Computed values

transition-state theory on r2SCAN+rVV10 predicts that the reaction Si-H* + Ru(tmm)(CO)3 → Si-Ru(CO)3(tmm·H)* (Ru(tmm)(CO)3 = tricarbonyl(trimethylenemethane)ruthenium) on Si(100)-(2×1), with one OH and one H on each dimer, and every OH on the same side of the row (1.18 nm² cell, gas at 10 Pa) (remark: this method missed its lab check on sticking probabilities; from a constrained structure, not a true saddle; with estimated vibrations) has a log10(ν / s⁻¹) of the reaction out of the adsorbed state at 250 °C of 12.2 and a log k (base 10, k in s⁻¹) for the surface reaction from the adsorbed state at 250 °C of -2.7.
transition-state theory on r2SCAN+rVV10 predicts that the reaction O-H* + Ru(tmm)(CO)3 → O-Ru(CO)3(tmm·H)* (Ru(tmm)(CO)3 = tricarbonyl(trimethylenemethane)ruthenium) at a full inhibitor layer of aniline (bound by aniline + OH* → C6H6N* + H2O; 3.6 per nm²) on native oxide of Co metal (wurtzite CoO(0001) model, 5.7 bridging OH groups per nm²) (1.40 nm² surface unit cell, gas-phase pressure of 10 Pa) (remark: not checked against measurements; an upper limit; from a constrained structure, not a true saddle; the true top may be higher; with estimated vibrations) has a log10(ν / s⁻¹) of the reaction out of the adsorbed state at 250 °C of 12.9 and a log k (base 10, k in s⁻¹) for the surface reaction from the adsorbed state at 250 °C of -14.6.
transition-state theory on r2SCAN+rVV10 gives the reaction [C4H9O3P]H* + MoCl5 → [C4H9O3P]MoCl4* + HCl at a full inhibitor layer of butylphosphonic acid (bound by BuPO3H2 → PC4H10O3* + ½ H2; 5.2 per nm²), less one molecule per cell, on clean c-TaN(100), distorted (1.54 nm² surface unit cell, gas-phase pressure of 10 Pa) (remark: not checked against measurements; a structure isn't fully relaxed; an upper limit; each molecule is taken to wait as the bound ion; from a constrained structure, not a true saddle; the adsorbed precursor is ionized, so this holds only at about one per cell; the ideal slab's distortion is peculiar to this cell; the reference layer relaxed to a lower form; the true top may be higher; with estimated vibrations) a log10(ν / s⁻¹) of the reaction out of the adsorbed state at 400 °C of 10.4 and a log k (base 10, k in s⁻¹) for the surface reaction from the adsorbed state at 400 °C of -7.3.
transition-state theory on r2SCAN+rVV10 predicts that the reaction [C6H5O]* + Ru(tmm)(CO)3 → [C6H5O]Ru(tmm)(CO)2* + CO (Ru(tmm)(CO)3 = tricarbonyl(trimethylenemethane)ruthenium) at a full inhibitor layer of phenol (bound by phenol → C6H5O* + ½ H2; 5.6 per nm²), less one molecule per cell, on bare TiN(100) (1.78 nm² cell, gas at 10 Pa) (remark: not checked against measurements; from a constrained structure, not a true saddle; with estimated vibrations) has a log10(ν / s⁻¹) of the reaction out of the adsorbed state at 250 °C of 11.3 and a log k (base 10, k in s⁻¹) for the surface reaction from the adsorbed state at 250 °C of -58.5.
transition-state theory on r2SCAN+rVV10 predicts that the reaction RuO4 → RuO4* (between the inhibitors) at a full inhibitor layer of octylphosphonic acid (bound by OctPO3H2 → PC8H18O3* + ½ H2; 5.4 per nm²), less one molecule per cell, on bare copper(111) (1.48 nm² surface unit cell, gas-phase pressure of 10 Pa) (remark: not checked against measurements; from a constrained structure, not a true saddle; the inhibitors move aside, over an unknown barrier; the reference layer relaxed to a lower form; the top may be a constrained point on the way into the layer; with estimated vibrations) has a log10(ν / s⁻¹) of the reaction out of the adsorbed state at 250 °C of 12.1 and a log k (base 10, k in s⁻¹) for the surface reaction from the adsorbed state at 250 °C of 8.6.
transition-state theory on r2SCAN+rVV10 gives the reaction [C6H5N]H* + InCp → [C6H5N]In* + CpH (InCp = (cyclopentadienyl)indium) at a full inhibitor layer of aniline (bound by aniline + OH* → C6H6N* + H2O; 4.5 per nm²), less one molecule per cell, on amorphous Al2O3 surface with an OH density of 7.2 nm⁻² (1.11 nm² surface unit cell, gas-phase pressure of 10 Pa) (remark: not checked against measurements; one patch of a glass that a learned potential made; the slab has a lower form; with estimated vibrations) a log10(ν / s⁻¹) of the reaction out of the adsorbed state at 250 °C of 12.3 and a log k (base 10, k in s⁻¹) for the surface reaction from the adsorbed state at 250 °C of -0.4.
transition-state theory on r2SCAN+rVV10 predicts that the reaction [C5H8N]* + Hf(NMe2)4 → NMe2* + [C5H8N]Hf(NMe2)3* (Hf(NMe2)4 = tetrakis(dimethylamido)hafnium) at a full inhibitor layer of pentanenitrile (bound by BuCN → C5H8N* + ½ H2; 2.5 per nm²) on bare ruthenium(0001) (1.57 nm² surface unit cell, gas-phase pressure of 10 Pa) (remark: not checked against measurements; a structure isn't fully relaxed; from a constrained structure, not a true saddle; with estimated vibrations) has a log10(ν / s⁻¹) of the reaction out of the adsorbed state at 250 °C of 8.6 and a log k (base 10, k in s⁻¹) for the surface reaction from the adsorbed state at 250 °C of -9.6.
transition-state theory on r2SCAN+rVV10 gives the reaction [C4H12NSi]* + RuCpEt(CO)2 → [C4H12NSi]Ru(C5H5)Et(CO)* + CO (RuCpEt(CO)2 = dicarbonyl(cyclopentadienyl)(ethyl)ruthenium) at a full inhibitor layer of bis(dimethylamino)dimethylsilane (bound by SiMe2(NMe2)2 + H* → SiC4H12N* + C2H7N; 2.1 per nm²) on amorphous SiO2 surface with an OH density of 4.1 nm⁻² (1.45 nm² surface unit cell, gas-phase pressure of 10 Pa) (remark: not checked against measurements; from a constrained structure, not a true saddle; one patch of a glass that a learned potential made; the slab has a lower form; with estimated vibrations) a log10(ν / s⁻¹) of the reaction out of the adsorbed state at 250 °C of 12.8 and a log k (base 10, k in s⁻¹) for the surface reaction from the adsorbed state at 250 °C of -11.4.